Simulation summary

Ta₂WGe₆ (space group C222, #21), (001) surface, film 13.4 angstroms in thickness; rev-vdW-DF2; density of states within about 0.2 eV of the Fermi level 0.555 states/eV per atom
MgTa₃Fe₈ (space group P3m1, #156), neutral Ta vacancy (next to 12 Fe, 1 Mg and 3 Ta), 36-atom simulation cell, with respect to the elemental phases; MACE-MPA-0 (machine-learned potential); formation energy 3.22 eV
PtCo₂NiIrAl₅ (space group Cm, #8); PBEsol; volume 12.5 Å³ per atom
MnFe₆Ga₆ (space group Immm, #71); PBEsol+DMFT; largest lasting moment of a d shell in the paramagnet 3.449 μB; largest instantaneous moment of a d shell 3.606 μB
Pt₅PbSi (space group P4/mmm, #123), As substituting for Si, substituted fraction x = 1/4; r2SCAN; lattice constant a 4.007 Å; lattice constant c 7.238 Å; mean distance from the doped site to its 8 nearest neighbours 2.501 Å; change in volume per atom 0.922 %
Ta₃Mo₅ (space group Im-3m, #229); HSE06; density of states within about 0.4 eV of the Fermi level 0.480 states/eV per atom
ordered Sn₀.₅Ge₀.₅Se₀.₅Te₀.₅ (space group R3m, #160); PBEsol; lowest optical phonon at the zone centre (negative if imaginary) 69.97 cm⁻¹
ordered In₀.₄Al₀.₆Sb (space group I-4m2, #119), (100) surface, film 8.9 angstroms in thickness; LDA; calculated band gap 0.69 eV
Hf₃S₃Se₂Te (space group Cm, #8); LDA (remark: doubtful: it includes the strain energy of another functional's geometry); formation energy -1.47 eV per atom
La₂Au₂Al (space group P4/mbm, #127), neutral La vacancy, 30-atom simulation cell; r2SCAN; mean outward shift of the defect site's first shell of neighbours -0.408 Å; largest shift of a host atom 1.007 Å
CaIrNi (space group C2/m, #12), neutral Ir-on-Ni antisite defect, 36-atom simulation cell; r2SCAN; mean outward shift of the defect site's first shell of neighbours 0.023 Å; largest shift of a host atom 0.041 Å
Ta₃WMo₂ (space group P4/mmm, #123), (110) surface, film 9.0 angstroms in thickness; PET-MAD-S 1.6 (machine-learned potential); surface energy 2.95 J/m²
RbLiCdS2 (space group C2/m), neutral S vacancy (5-fold site), 30-atom cell; rSCAN; calculated widest gap near the Fermi level 1.749 eV; calculated gap between filled and empty levels 1.749 eV
RuNiCuAl₂ (space group I4mm, #107), (110) surface, film 8.4 angstroms in thickness; HSE06 (remark: doubtful: it includes the strain energy of another functional's geometry); surface energy 1.99 J/m²
ordered GaTe₀.₁₂₅Se₀.₆₂₅S₀.₂₅ (space group P3m1, #156), neutral Se vacancy (site 5 of 5), 48-atom simulation cell; SCAN0; calculated widest gap near the Fermi level 1.399 eV; calculated gap between filled and empty levels 1.399 eV
Au2Ga5 (space group C2/c), (001) surface, 4.9 Å film; PBEsol+D3(BJ); work function 4.51 eV
Ni₂AuIn (space group P6mm, #183), (10-10) surface, film 10.2 angstroms in thickness; PBEsol; work function 4.52 eV
KBiSeTe (space group R3m, #160), (11-20) surface, film 4.4 angstroms in thickness; PBEsol; ionization energy 4.51 eV
NbMoGe₄ (space group C2/m, #12); r2SCAN; volume 15.6 Å³ per atom
FeCo₈Ni₃ (space group P-31m, #162); PET-OMat-S (machine-learned potential); formation energy 0.01 eV per atom
RbBaHgBi (space group F-43m, #216), neutral Ba-on-Rb antisite defect, 32-atom simulation cell, with respect to the elemental phases; SevenNet-0 (machine-learned potential); formation energy -1.27 eV
Ir₆NiGa₅, (001) film, thickness ≈ 13 Å, indexed as {110} in the underlying cubic cell; TM (remark: doubtful); work function 5.06 eV
B1 scandium nitride, neutral N vacancy, nitrogen-rich, 32 atoms/cell; TPSS (remark: doubtful: it includes the strain energy of another functional's geometry); formation energy 3.57 eV
shortite Na₂Ca₂C₃O₉, B substituting for C (site 1 of 2), substituted fraction x = 1/6; r2SCAN; net spin moment of the cell 1 μB; largest spin moment on one atom 0.317 μB